PdNiGe2 in P21/m, No. 11, (010) facet, 7.1 Å film; GGA-PBE; density of states within about 0.2 eV of the Fermi energy 0.461 states/eV per atom
Cd3ZnS2Te2 in Cmm2, No. 35, Cd_Te[0], 32-atom cell; GGA-PBEsol; calculated largest gap near EF 0.876 eV; calculated electronic gap between occupied and empty levels 0.876 eV
YLuSc2O6 in R3, No. 146; GGA-PBEsol; electron effective mass 2.49 m0
RbHgF3 in Pm-3m, No. 221; SevenNet-0 (machine-learned potential); Hill shear modulus 14.50 GPa; Hill-averaged Young's modulus 39.26 GPa; elastic stiffness c11 76.43 GPa; elastic stiffness c12 28.99 GPa; elastic stiffness c44 10.31 GPa; VRH Poisson's ratio 0.354